DFT results

According to r2SCAN meta-GGA, MgPdAl2 (Cmcm) has a mean Bader charge (Mg) of 1.59 e, a mean Bader charge (Pd) of -3.51 e and a mean Bader charge (Al) of 0.96 e.
According to r²SCAN+rVV10, Cs2NaZrBr6 (Fm-3m) has a mean Bader charge (Cs) of 0.87 e, a mean Bader charge (Na) of 0.87 e, a mean Bader charge (Zr) of 1.93 e and a mean Bader charge (Br) of -0.76 e.
At the r2SCAN meta-GGA level, BaMgAu2Ga (I-4m2) shows a mean Bader charge (Ba) of 1.31 e, a mean Bader charge (Mg) of 1.50 e, a mean Bader charge (Au) of -1.47 e and a mean Bader charge (Ga) of 0.13 e.
At the r²SCAN+rVV10 level, Sr2PdAs3 (Fmmm) shows a mean Bader charge (Sr) of 1.43 e, a mean Bader charge (Pd) of -0.65 e and a mean Bader charge (As) of -0.74 e.
According to r²SCAN+U, CaVSi2O7 (C2) has a mean Bader charge (Ca) of 1.63 e, a mean Bader charge (V) of 2.31 e, a mean Bader charge (Si) of 3.32 e and a mean Bader charge (O) of -1.51 e.
According to r2SCAN meta-GGA, Ba2PdO4 (I4/mmm) has a mean Bader charge (Ba) of 1.56 e, a mean Bader charge (Pd) of 1.42 e and a mean Bader charge (O) of -1.13 e.
According to r2SCAN meta-GGA, Ca2Cu3As4 (Ibam) has a mean Bader charge (Ca) of 1.44 e, a mean Bader charge (Cu) of 0.08 e and a mean Bader charge (As) of -0.78 e.
At the r2SCAN meta-GGA level, ScRhO3 (P2_1/c) shows a mean Bader charge (Sc) of 2.10 e, a mean Bader charge (Rh) of 1.32 e and a mean Bader charge (O) of -1.14 e.
At the r2SCAN meta-GGA level, Ca2Ag12Ga5 (R-3m) shows a mean Bader charge (Ca) of 1.47 e, a mean Bader charge (Ag) of -0.28 e and a mean Bader charge (Ga) of 0.08 e.
At the r2SCAN meta-GGA level, YPt3Si2 (C2/m) shows a mean Bader charge (Y) of 1.85 e, a mean Bader charge (Pt) of -1.26 e and a mean Bader charge (Si) of 0.97 e.
At the r²SCAN+U+rVV10 level, CaMn5I12 (C2/m) shows a mean Bader charge (Ca) of 1.50 e, a mean Bader charge (Mn) of 1.22 e and a mean Bader charge (I) of -0.63 e.
At the r2SCAN meta-GGA level, CuZnAuF6 (C2/c) shows a mean Bader charge (Cu) of 1.40 e, a mean Bader charge (Zn) of 1.53 e, a mean Bader charge (Au) of 1.24 e and a mean Bader charge (F) of -0.70 e.